Crystal & Method & Remark & Result \\
\hline
P63/mmc Tl(0001) on P4/nmm LaCuOSe(100) & r2SCAN+rVV10 & - & shortest distance across 2.73 Å; interface dipole 0.567 eV \\
AlInN2 (100) [wurtzite (11-20)] deposited on Si (110) & r2SCAN+rVV10 & - & work of separation 2.48 J/m²; shortest distance across 1.73 Å; interface dipole -1.01 eV \\
Ra (110) deposited on BaSnO3 (110) & r2SCAN+rVV10 & this method failed a lab check: work of separation & work of separation 2.11 J/m² \\
CaGe2O5 (100) deposited on SiO2 (110) [I-42d] & r2SCAN+rVV10 & - & shortest distance across 1.62 Å; interface dipole -0.487 eV \\